Calculated properties

crystal & space group & theory & Eb (hole polaron) [meV] \\
\hline
CaPdP2O7 & Imma & r2SCAN & 283 \\